{"compound": "amorphous InGaZnO4 of low density (5.24 g/cm³)", "system": "Ga atom (bonded to 5 O; 2.46 Å from the defect) at interstitial H (charge +1; as a hydroxyl; nearest metals Ga at 2.4 Å, Ga at 2.5 Å, Ga at 2.5 Å, Ga at 2.6 Å and Zn at 2.8 Å)", "method": "DFT-r2SCAN", "remark": "such values missed their lab check; a learned potential made the glass", "⁷¹Ga quadrupole coupling C_Q (eQV_zz/h) [MHz]": -12.9, "ηQ": 0.55}